Simulation summary

compound & symmetry & case & theory & remark & E$_{form}$ [eV] \\
\hline
Hf$_{3}$Ir$_{2}$Au$_{3}$ & P$\bar{6}$2m & neutral Hf on the Ir site (Hf$_\text{Ir}$), 24-atom supercell, elemental reference states & MS1 & doubtful: it includes the strain energy of another functional's geometry & 3.0 \\
In$_{4}$Ga$_{3}$As$_{4}$Sb$_{3}$ & Cm & neutral Sb-site vacancy (V$_\text{Sb}$) (site 2 of 3), 42-atom supercell, elemental reference states & hybrid DFT (HSE06) & doubtful: it includes the strain energy of another functional's geometry & 1.8 \\
Sc$_{4}$Al$_{3}$N$_{7}$ & C2/m & neutral Al-site vacancy (V$_\text{Al}$) (site 2 of 2), 42-atom supercell, elemental reference states & DFT-LDA & doubtful: it includes the strain energy of another functional's geometry & 8.2 \\
MoFe$_{4}$ & I4/m & neutral Mo-site vacancy (V$_\text{Mo}$), 25-atom host supercell, Mo-rich regime & PET-OMat-S (machine-learned potential) & - & 2.3 \\
ZrVPt$_{6}$ & P4/mmm & neutral vanadium-site vacancy (v$_\text{V}$), 32-atom supercell, elemental reference states & DFT (PBEsol) & - & 1.3 \\
Ta$_{2}$NbV$_{2}$N$_{5}$ & P3m1 & neutral Nb on the Ta site (Nb$_\text{Ta}$) (site 2 of 2), 40-atom supercell, elemental reference states & DFT (r2SCAN) & - & 0.0 \\
copper titanate & P$\bar{1}$ & neutral Ti-site vacancy (V$_\text{Ti}$), 30-atom supercell, elemental reference states & DFT-LDA & doubtful: it includes the strain energy of another functional's geometry & 11.4 \\
MnSnSb2O8 & Cmmm & neutral Mn-on-Sb antisite, 24-atom cell, from the pure elements & DFT (r2SCAN) & not the ground state; doubtful & -1.4 \\
Au$_{4}$In$_{3}$Sn$_{3}$Sb$_{2}$ & Cm & neutral Au-site vacancy (V$_\text{Au}$) (next to 5 In and 3 Sb), 36-atom supercell, elemental reference states & vdW-DF-C09 & doubtful: it includes the strain energy of another functional's geometry & 0.5 \\
PtSe$_{2}$Br$_{2}$ & - & neutral Se-site vacancy (V$_\text{Se}$) in a sheet, 20-atom supercell, elemental reference states & MACE-MPA-0+D3(BJ) (machine-learned potential) & - & 2.1 \\
FrLiPo & P4/nmm & neutral Fr-site vacancy (V$_\text{Fr}$), 24-atom supercell, elemental reference states & PET-MAD-S 1.6 (machine-learned potential) & - & 1.6 \\
Nb$_{2}$Cr$_{3}$Al & R$\bar{3}$m & neutral Al on the Nb site (Al$_\text{Nb}$), 24-atom supercell, elemental reference states & PET-OMat-S (machine-learned potential) & - & 0.5 \\
Ga6P2AsSb3 & P1 & neutral Ga vacancy (site 6 of 6), 24-atom cell, from the pure elements & DFT (r2SCAN) & doubtful & 2.5 \\
TaTi$_{2}$C$_{2}$Si & P$\bar{3}$m1 & neutral interstitial B (B$_\text{i}$), 48-atom supercell, elemental reference states & r2SCAN+SOC & doubtful: it includes the strain energy of another functional's geometry & 0.9 \\
Zr$_{3}$W$_{3}$N$_{4}$ & C2 & neutral W-site vacancy (V$_\text{W}$) (site 1 of 2), 30-atom supercell, elemental reference states & DFT-LDA & doubtful: it includes the strain energy of another functional's geometry & 1.2 \\
La$_{3}$Pt$_{2}$In$_{3}$ & P$\bar{6}$2m & neutral Pt on the La site (Pt$_\text{La}$), 24-atom supercell, elemental reference states & rMS-RPBEl & doubtful: it includes the strain energy of another functional's geometry & 2.4 \\